Computed values

With DFT (PBEsol), we obtain for orthorhombic Eu₂CrMnBi₄ [Imm2, No. 44] (remark: doubtful) a density of states N(E) averaged over approximately E_F ± 0.2 eV of 0.982 states/eV per atom and a spin polarization near the Fermi level of 0.58 %.

Calculations on pyrite-type HAlO₂ with r2SCAN meta-GGA yield a m_e* of 0.38 m0.